Q: What does r2SCAN+rVV10, calibrated give for Rb₂NaSbCl₆ (space group #225)?
A: The ¹²¹Sb isomer shift is -11.07 mm/s.

Q: What does r2SCAN, calibrated give for SbPSO7 (space group P1) (element: Sb)?
A: The ¹²¹Sb isomer shift is -7.77 mm/s.